Computed values

| Compound | Functional | Remark | Adsorption energy referenced to the isolated gas-phase atom (negative if bound) [eV] |
|---|---|---|---|
| single Cu adatom on Cu(111) with 25% of the surface-layer atoms replaced by Mg | r²SCAN+rVV10 | this method missed its lab check on metal adatoms; the added element's arrangement is assumed | -3.414 |
| single Cu adatom on W(110) with Pb in a quarter of its top layer | RPBE | the same calculation in r2SCAN+rVV10 missed its lab check on metal adatoms; the added element's arrangement is assumed | -2.769 |
| single Cu adatom on Ru(0001) with Zr in a quarter of its top layer | RPBE | the same calculation in r2SCAN+rVV10 missed its lab check on metal adatoms; the added element's arrangement is assumed | -3.119 |
| one Co ad-atom on Co(0001), θ_C = 1/4 | r²SCAN+rVV10 | this method missed its lab check on metal adatoms; the added element's arrangement is assumed | -4.845 |
| single Cu adatom on one layer of pseudomorphic Ru on Rh(111) | PBEsol | the same calculation in r2SCAN+rVV10 missed its lab check on metal adatoms; the added element's arrangement is assumed | -3.673 |
| Cu on Mo(110)-supported pseudomorphic bilayer Pd (one adatom) | r²SCAN+rVV10 | this method missed its lab check on metal adatoms; the adatom is partly embedded, or the surface buckles under it; probably depends on the cell's size; the added element's arrangement is assumed | -3.579 |
| a single Cu adatom on TiN(111), with a full layer of O in the places of the next N, and H on one O in three | RPBE | the same calculation in r2SCAN+rVV10 missed its lab check on metal adatoms; the adatom is only metastable, as it can react with the surface; an idealized termination | -0.493 |
| single Cu adatom on Ta(110) with Ni in a quarter of its top layer | PBEsol | the same calculation in r2SCAN+rVV10 missed its lab check on metal adatoms; the added element's arrangement is assumed | -3.938 |